Computed values

| Formula | Space group | System | Theory | Result |
|---|---|---|---|---|
| (101)-oriented tetragonal gadolinium niobate surface | - | GdO-terminated, with O beneath | r2SCAN | energy of occupied surface states above the valence band maximum 0.10 eV; depth of empty surface states below the conduction band minimum 0.11 eV; isotropic part of the surface stress tensor (positive for tension) 1.4 N/m |
| ZnAlON | Pca21 | (120) surface, ending in ZnAlON over ZnAlON | r2SCAN | energy of occupied surface states above the valence band maximum 0.54 eV; depth of empty surface states below the conduction band minimum 0.14 eV; isotropic part of the surface stress tensor (positive for tension) -1.5 N/m |
| (100)-oriented magnesium gallate surface | P4_122, no. 91 | terminated by a half-occupied layer of Ga2O4, with MgGa3O4 beneath | r2SCAN | energy of occupied surface states above the valence band maximum 0.76 eV; isotropic part of the surface stress tensor (positive for tension) -0.8 N/m |
| Ba2BS6 | P21/c | (001) surface, ending in Ba over S and S | r²SCAN+rVV10 | energy of occupied surface states above the valence band maximum 0.24 eV; isotropic part of the surface stress tensor (positive for tension) 0.0 N/m |
| (100)-oriented perovskite barium zirconium sulfide surface | - | terminated by 2 S, with Ba beneath | r²SCAN+rVV10 | energy of occupied surface states above the valence band maximum 0.26 eV; isotropic part of the surface stress tensor (positive for tension) 0.5 N/m |
| Ge(SO3)2 | P21/c | (010) surface, ending in O over O, S, O and Ge | r2SCAN | energy of occupied surface states above the valence band maximum 1.33 eV; isotropic part of the surface stress tensor (positive for tension) 0.4 N/m |
| Ba3Y(BO3)3 | R-3 | (10-11) surface, ending in half a plane of YO2 over 2 O | r2SCAN | energy of occupied surface states above the valence band maximum 0.91 eV; depth of empty surface states below the conduction band minimum 1.17 eV; isotropic part of the surface stress tensor (positive for tension) 0.1 N/m |
| Ag2VO2(PO4) | C2/m | (100) surface, ending in O over O | r2SCAN | energy of occupied surface states above the valence band maximum 0.27 eV; isotropic part of the surface stress tensor (positive for tension) 0.2 N/m |
| (102)-oriented Ca3MgO4 surface | Pmmm, no. 47 | Ca3MgO4-terminated, with Ca3MgO4 beneath | r2SCAN | energy of occupied surface states above the valence band maximum 0.13 eV; depth of empty surface states below the conduction band minimum 0.86 eV; isotropic part of the surface stress tensor (positive for tension) 2.3 N/m |
| (332)-oriented CaZr(AsO4)2 surface | I-4m2, no. 119 | O-terminated, with O and 2 O beneath | r2SCAN | energy of occupied surface states above the valence band maximum 0.38 eV; depth of empty surface states below the conduction band minimum 0.91 eV; isotropic part of the surface stress tensor (positive for tension) -1.1 N/m |
| Lu2MoO6 | I-42m | (101) surface, ending in LuO over O | r2SCAN | energy of occupied surface states above the valence band maximum 0.38 eV; isotropic part of the surface stress tensor (positive for tension) 1.2 N/m |
| (010)-oriented Li5TaO5 surface | C2/m, no. 12 | Li5TaO5-terminated, with Li5TaO5 beneath | r2SCAN | energy of occupied surface states above the valence band maximum 0.15 eV; isotropic part of the surface stress tensor (positive for tension) 1.8 N/m |
| (100)-oriented barium hydroxide iodide surface | Pnma, no. 62 | H-terminated, with Ba beneath | r²SCAN+rVV10 | energy of occupied surface states above the valence band maximum 0.39 eV; depth of empty surface states below the conduction band minimum 0.35 eV; isotropic part of the surface stress tensor (positive for tension) 0.0 N/m |
| (110)-oriented orthorhombic barium metaniobate surface | C222_1, no. 20 | terminated by 2 O, with Ba beneath | r2SCAN | energy of occupied surface states above the valence band maximum 0.25 eV; isotropic part of the surface stress tensor (positive for tension) -1.1 N/m |
| Rb2SnCl6 | Fm-3m | (331) surface, ending in 2 Cl (out of RbCl3) over RbCl (out of RbCl3) and Sn | r²SCAN+rVV10 | energy of occupied surface states above the valence band maximum 0.19 eV; isotropic part of the surface stress tensor (positive for tension) 0.0 N/m |
| (101)-oriented HfTi2Pt4Sb4 surface | I-42m, no. 121 | terminated by a half-occupied layer of Sb, with Pt beneath | r2SCAN | energy of occupied surface states above the valence band maximum 0.40 eV; depth of empty surface states below the conduction band minimum 0.51 eV; isotropic part of the surface stress tensor (positive for tension) 1.2 N/m |